Computed values

At the r2SCAN0 level, Ba3Ho2P4S16 (Pbcn) (remark: 4f levels left out) shows a computed min. direct gap of 4.41 eV.
According to vdW-DF2, Na2CdGe2Se6 (Cc, No. 9) has a computed min. direct gap of 0.90 eV.